Computed values

DFT-PBEsol run on (101) surface of α-cristobalite SiO2 with 4.9 NH2 groups per nm², band of the Si-N stretch of NH2 bonded to Si (mixed with the motion of the slab's own bonds; one mode per cell) at the reacting site after the step N-H* + Hf(NEtMe)4 → N-Hf(NEtMe)3* + HNEtMe, 1.6 nm² cell (remark: such values missed their lab check in r2SCAN+rVV10; one of several forms of this termination; the product may have lower forms) finished: harmonic frequency = 902 cm⁻¹
DFT (r2SCAN) run on silicon, fluorine-oxygen pair (F(i)–O(i)), charge +1, C1 but nearly Cs symmetry, local vibrational mode: the highest of 3, an asymmetric Si-O-Si stretch finished: harmonic vibrational frequency = 1055 cm⁻¹, harmonic frequency calculated in the 64-atom host supercell with one k-point = 1023 cm⁻¹, harmonic vibrational frequency with ¹⁸O substituted for ¹⁶O at the defect O atom = 1008 cm⁻¹, harmonic frequency with one ²⁸Si atom 1.61 Å from the defect's O replaced by ³⁰Si = 1049 cm⁻¹
DFT-PBEsol run on β-Si3N4(0001) with 6.0 NH2 and 6.0 NH per nm², band of the N-H stretch of weakly hydrogen-bonded NH bonded to two Si (2 modes per cell) at the reacting site before the step Mo(CO)6 → Mo(CO)5* + CO, 1.5 nm² cell (remark: such values missed their lab check in r2SCAN+rVV10) finished: harmonic band position averaged over modes with intensities as weights = 3161 cm⁻¹